DFT results

Q: What does r²SCAN ΔSCF on r²SCAN+rVV10 geometries give for a Si atom (in C5H15N2Si; bonded to 2 N and C, and to O of the surface) of the adsorbed product of the step O-H* + SiMe2(NMe2)2 → O-SiMe(NMe2)2* + CH4 on α-cristobalite SiO2(101) with 4.9 single silanols per nm² (coverage 0.61 per nm²) (remark: not checked against measurements; the product may have lower forms)?
A: The core-level Si 2p3/2 binding-energy shift (relative to Si bonded to 2 N and 2 C in gaseous SiMe2(NMe2)2) is 1.07 eV, the initial-state part of the Si 2p3/2 shift (relative to Si bonded to 2 N and 2 C in gaseous SiMe2(NMe2)2) is 1.53 eV and the final-state (screening) part of the Si 2p3/2 shift (relative to Si bonded to 2 N and 2 C in gaseous SiMe2(NMe2)2) is -0.46 eV.

Q: What does TASK give for the H interstitial at Si3N4/polar Al0.25Ga0.75N interfaces (1.4 Å into the amorphous Si3N4 from interface 1, the metal face, (0001), of Al0.25Ga0.75N against Si3N4, bonded to 1 N at charge +1, bonded to 1 Si at charge -1) (remark: one site in one model; the defect moves or rebonds away from this site; the H stays a proton, with its electrons on the stack's own atoms; the same calculation in HSE06 missed its lab check)?
A: The effective correlation energy U (charge 0) is -2.41 eV.

Task: estimate the r²SCAN+rVV10//rev-vdW-DF2 result for Ta(CH3C(CH2)CH3)(CH3)3Cl* dissociation to Ta(CH3)3Cl* and CH3C(CH2)CH3* on Al-terminated Al3Ta(110) (remark: the same calculation in rev-vdW-DF2 missed its lab check).
Answer: activation barrier from the adsorbed reactant 0.38 eV

Q: What does RPBE give for a regular Si-O bond near the interface of orthorhombic Hf0.5Zr0.5O2(100) on amorphous SiO2 (0.6 Å into the amorphous SiO2 from interface 1, total charge 0, reaction: among the atoms of Si-O + HF, a step that breaks Hf-O, Hf-O, Si-O, Si-F and O-H and forms Hf-O, Hf-O, Si-F, Si-O and O-H) (remark: one path at one site in one model; may include a change elsewhere in the stack; not checked against measurements)?
A: The reaction energy (final less initial state) is 1.69 eV.

Task: estimate the PBEsol ΔSCF on r²SCAN+rVV10 geometries result for a Cu atom (bonded to 2 O and 2 C) of gaseous (hexafluoroacetylacetonato)(vinyltrimethylsilane)copper (Cu(hfac)(vtms)) (isolated-molecule calculation) (remark: its lab check passed, but lacked some of these elements; its calibration, in a metal, may not carry over; less sure for a transition metal in a compound).
Answer: core-level Cu 2p3/2 binding energy (from the vacuum level, calibrated to one measured line) 939.71 eV

Task: estimate the PBEsol on HSE06 geometries result for boron on the silicon site next to an interstitial hydrogen atom in 4H-silicon carbide (4H polytype, charge -1, spin 1/2, on the hexagonal site of Si, about C3v symmetry, nucleus: Si with 4 C at 1.87 to 1.91 Å, 2.55 Å from the atom with the most spin, mean of 3 alike).
Answer: net spin on the atom (in its Voronoi cell) 0.045 electrons

Q: What does ωB97M-V//ωB97X-D3(BJ) give for the product complex of the gas-phase ligand exchange Cu(acac)2 + Zn(C2H5)2 → Cu(C2H5)(acac) + Zn(C2H5)(acac) (doublet; acac: acetylacetonate) (remark: not checked against measurements)?
A: The enthalpy at 298 K relative to the separated reactants is -68.3 kJ/mol.

Q: What does r2SCAN meta-GGA give for an O atom (bonded to 2 Ga and 1 Zn; 3.14 Å from the defect) at an O vacancy holding one H (charge +1; as H on metal; the missing O was bonded to 2 In and 2 Zn; nearest metals Zn at 2.0 Å, Zn at 2.0 Å, In at 2.1 Å, Zn at 3.2 Å and Ga at 3.3 Å) in a-InGaZnO4 model prepared by cooling at 270 K/ps (remark: such values missed their lab check; a learned potential made the glass; includes a lasting rearrangement of the glass)?
A: The quadrupole coupling C_Q of ¹⁷O is 5.47 MHz and the field-gradient asymmetry η is 0.60.

Q: What does r²SCAN+rVV10 give for a CuInP2S6-type monolayer of CuInP2Se6 (in a form with the mobile ion in the middle plane, moved towards the phosphorus, on the polar form's lattice) (remark: not checked against measurements)?
A: The energy relative to the polar form is 115.47 meV per 10-atom cell.

Task: estimate the CCSD(T)//ωB97X-D3(BJ) result for electron attachment to an isolated CF3CF2CH3 molecule with dissociation into neutral C2F5 and the CH3⁻ anion (parent molecule: 1,1,1,2,2-pentafluoropropane) (remark: not checked against measurements).
Answer: thermochemical threshold energy at 0 K 4.21 eV

Task: estimate the B3LYP-D4/C-PCM result for the third transition state of HF-aided water attack on the silicon nitride model cluster Si(NH2)2F-NHSiH3 in aqueous solution (Si–N cleavage pathway) (3 further explicit waters, etchant at 1 mol/L, associative path; at this point: 2 H transfers).
Answer: Si-N distance (bond to the leaving group) 1.723 Å and magnitude of the imaginary frequency 778 cm-1

Task: estimate the ωB97M-V/SMD//B3LYP-D4 result for the second transition state in the aqueous cleavage of the Si-N bond of Si(NH2)3-NH2 (a cluster model of silicon nitride) by HF with H3O⁺ (3 further explicit waters, etchant at 1 mol/L, its parts already together, associative path; at this point: H transfer).
Answer: Si-N Wiberg bond order (bond to the leaving group) 0.51, intrinsic atomic orbital charge on the central Si 1.74 e and intrinsic atomic orbital charge on the leaving N -0.80 e

Q: What does r²SCAN+rVV10 give for a 3-atom W cluster on bare TiN(100) (lowest flat-lying form)?
A: The shortest W-W distance within the cluster is 2.36 Å, the shortest distance to a surface N atom is 1.97 Å, the net Bader charge on the cluster is 0.12 e, the net Hirshfeld spin moment on the cluster is 1.6 μB and the adhesion energy against the free cluster frozen in this shape (positive if bound) is 8.40 eV.

Task: estimate the RPBE on r²SCAN+rVV10 geometries result for one cesium atom on an unsupported 1H-WS2 monolayer with two neighbouring columns of sulfur removed (remark: not checked against measurements).
Answer: barrier to pass through the sheet from where it lands 7.93 eV

Q: What does HSE06 hybrid DFT give for boron on the silicon site next to an interstitial hydrogen atom in beta-silicon nitride (total magnetic moment 1 μB for q = -1 and 0 μB for q = -2, metastable configuration at q = -1) (remark: it has rearranged away from the named sites; one charge is never the lowest (negative U); the pair isn't bound at some charges; such energies were too low in their lab check)?
A: The vertical emission energy if radiative (electron capture at charge -1) is 2.67 eV, the vertical photoionization energy (electron release from charge -2) is 4.47 eV, the vertical emission energy if radiative (hole capture at charge -2) is 1.29 eV and the vertical photoionization energy (hole release from charge -1) is 3.09 eV.

Q: What does r2SCAN meta-GGA give for an In atom (bonded to 5 O; 3.99 Å from the defect) at interstitial H (charge -1; as a hydroxyl; nearest metals In at 2.7 Å, In at 2.8 Å, In at 2.8 Å, Ga at 2.9 Å and Zn at 3.3 Å) in amorphous In-Ga-Zn oxide (In:Ga:Zn = 3:1:2) (remark: such values missed their lab check, which had only other elements; a learned potential made the glass; it may ionize in a larger cell; metals trap two of the electrons, and in HSE06 such forms are almost never as stable as charge +1)?
A: The quadrupole coupling C_Q of ¹¹⁵In is 289 MHz and the field-gradient asymmetry η is 0.36.

Task: estimate the r2SCAN meta-GGA result for AlN in P63mc (wurtzite structure, under a constant hydrostatic pressure of 8 GPa, in tension along [2-1-10], other stresses relaxed, stress and strain counted from the hydrostatic state).
Answer: stiffness of the softest long-wavelength acoustic wave (at 12.5% tensile strain) 46.1 GPa

Task: estimate the HSE06-D3(BJ)//r²SCAN+rVV10 result for the reaction Al(C2H5)* + 2 F* → Al vacancy + AlF2(C2H5)(g) at a top Al atom (originally bonded to 4 F and 2 O) on amorphous form of AlOF (rebuilt surface geometry, in-plane cell area 1.39 nm²) (remark: not checked against measurements; one site of one small amorphous model).
Answer: desorption energy of the etch product 5.00 eV

Q: What does RPBE on r²SCAN+rVV10 geometries give for 1H-MoSe2 monolayer, free-standing, with one top-side Se point vacancy and one Co atom (remark: the same calculation in r2SCAN+rVV10 missed its lab check)?
A: The binding energy (at its deepest site, against the free atom, positive if bound) is 3.19 eV, the energy relative to the free atom (at the transition state for passing through) is -0.92 eV, the energy relative to an adatom on the pristine sheet (at its deepest site) is -1.61 eV and the energy relative to an adatom on the pristine sheet (at the transition state for passing through) is 0.66 eV.

Q: What does r2SCAN meta-GGA give for wurtzite AlN with Mg on 16.7% of the cation sites and Hf on 16.7% of the cation sites ((0001) film at +2% biaxial strain, one quasi-random Al32Mg8Hf8N48 cell) (remark: not checked against measurements)?
A: The lattice constant a is 3.304 Å and the lattice constant c is 4.932 Å.

Q: What does optB88-vdW//rev-vdW-DF2 give for the dissociation of adsorbed COOH into adsorbed CO2 and H on O-precovered Mo(110) (10.7 O atoms per nm²) (lateral cell area: 1.12 nm²) (remark: not checked against measurements; the layer rearranges into a lower form than its reference; the layer has a lower arrangement that the search missed)?
A: The reaction energy (each species adsorbed separately) is 0.48 eV.

Q: What does HSE06 on r²SCAN geometries give for an In atom (bonded to 5 O; 3.96 Å from the defect) at interstitial H (charge -1; as a hydroxyl; nearest metals In at 2.4 Å, Ga at 2.5 Å, In at 2.5 Å, In at 2.7 Å and Ga at 3.0 Å) in amorphous InGaO_x (In/Ga = 1/1) (remark: such values missed their lab check, which had only other elements; a learned potential made the glass; metals trap two of the electrons, and in HSE06 such forms are almost never as stable as charge +1; includes a lasting rearrangement of the glass)?
A: The quadrupole coupling C_Q of ¹¹⁵In is -373 MHz.

Q: What does r²SCAN-D4//ωB97X-D3(BJ) give for gas-phase silyl group transfer between SiH3N(CH3)2 and SiH4 producing CH3N(CH3)SiH2SiH3 and H2 (remark: not checked against measurements)?
A: The activation enthalpy at 298 K (from separated reactants, singlet path) is 196.4 kJ/mol.

Q: What does r²SCAN + SOC give for La5Ru3Al2 in I213 (r2SCAN structure)?
A: The mean Fermi velocity is 2.53 ×10⁵ m/s.